Benchmark for pakhomovskyite (Co3(PO4)2·8H2O)

Density: calculated: r2SCAN+U+rVV10 2.91 g/cm³ | measured: 2.77 g/cm³ (powder, 298 K); 2.769 g/cm³ (298 K)